Computed values

DFT-r2SCAN gives monoclinic HfO₂ of space group P21/c doped with Al (12.5% of cation sites) and Si (6.25% of cation sites), compensated by vacancies on 3.12% of O sites (no applied stress, one SQS realization with cell contents Hf₂₆Al₄Si₂O₆₂) (remark: not checked against measurements) a ΔE relative to the polar Pca2_1 phase of -90.2 meV per formula unit.

DFT-PBEsol predicts that monoclinic Hf₀.₇₅Zr₀.₂₅O₂, space group P21/c, doped with strontium (6.25% of cation sites) and containing 3.12% compensating oxygen vacancies (no applied stress, one SQS realization with cell contents Hf₂₃Zr₇Sr₂O₆₂) (remark: not checked against measurements) has a ΔE relative to the polar Pca2_1 phase of -33.0 meV per formula unit.

DFT-PBEsol predicts that t-Hf₀.₇₅Zr₀.₂₅O₂ (space group P42/nmc) with uncompensated vacancies on 6.25% of the O sublattice (no applied stress, one SQS realization with cell contents Hf₂₄Zr₈O₆₀) (remark: the same calculation in r2SCAN+rVV10 missed its lab check; the tetragonal cell has distorted in this method) has a ΔE relative to the polar Pca2_1 phase of 46.3 meV per formula unit.

DFT (LDA) predicts that non-polar orthorhombic (Pbcn) HfO2 with S on 6.25% of the anion sites (Hf₃₂O₆₀S₄ supercell, cell shape and volume relaxed to zero stress) (remark: not checked against measurements) has a ΔE relative to the polar Pca2_1 phase of 65.6 meV per formula unit.

DFT (LDA) predicts that monoclinic P21/c Hf₀.₅Zr₀.₅O₂ co-doped with Y (6.25%) and W (3.12%) on the cation sublattice (no applied stress, one SQS realization with cell contents Zr₁₅Hf₁₄Y₂WO₆₄) (remark: not checked against measurements) has a ΔE relative to the polar Pca2_1 phase of -36.0 meV per formula unit.

r²SCAN+rVV10 gives antipolar orthorhombic (Pbca) ZrO2 with Ca on 3.12% of the cation sites and Nb on 6.25% of the cation sites (stress-free, one quasi-random Zr29Nb2CaO64 cell) (remark: not checked against measurements) a ΔE relative to the polar Pca2_1 phase of -14.1 meV per formula unit.

DFT (LDA) predicts that Pbcn-phase HfO₂ with Mg and W substituting 3.12% and 3.12% of the cations, respectively (no applied stress, one SQS realization with cell contents Hf₃₀MgWO₆₄) (remark: not checked against measurements) has a ΔE relative to the polar Pca2_1 phase of 104.5 meV per formula unit.

r²SCAN+rVV10 gives monoclinic P21/c HfO₂ co-doped with Sc (9.38%) and V (9.38%) on the cation sublattice (no applied stress, one SQS realization with cell contents Hf₂₆Sc₃V₃O₆₄) (remark: not checked against measurements) a ΔE relative to the polar Pca2_1 phase of -33.1 meV per formula unit.

DFT-r2SCAN gives non-polar orthorhombic (Pbcn) Hf0.5Zr0.5O2 with La on 3.12% of the cation sites and H on 1.56% of the anion sites (stress-free, one quasi-random Zr16Hf15LaO63H cell) (remark: not checked against measurements) a ΔE relative to the polar Pca2_1 phase of 48.1 meV per formula unit.

r²SCAN+rVV10 predicts that monoclinic P21/c HfO₂ co-doped with Si (3.12%) and Ce (3.12%) on the cation sublattice (no applied stress, one SQS realization with cell contents Hf₃₀SiCeO₆₄) (remark: not checked against measurements) has a ΔE relative to the polar Pca2_1 phase of -35.8 meV per formula unit.

HSE06 on r²SCAN+rVV10 geometries gives charge-compensated Sc-doped Hf₀.₇₅Zr₀.₂₅O₂, space group Pbcn (No. 60), 12.5% cation-site doping, 3.12% of O sites vacant (no applied stress, one SQS realization with cell contents Hf₂₁Zr₇Sc₄O₆₂) (remark: not checked against measurements) a ΔE relative to the polar Pca2_1 phase of 37.8 meV per formula unit.

DFT-PBEsol gives orthorhombic Hf₀.₅Zr₀.₅O₂ (Pbcn, nonpolar) doped with 6.25 cation% Al and 3.12 anion% F (no applied stress, one SQS realization with cell contents Hf₁₅Zr₁₅Al₂O₆₂F₂) (remark: not checked against measurements) a ΔE relative to the polar Pca2_1 phase of 57.1 meV per formula unit.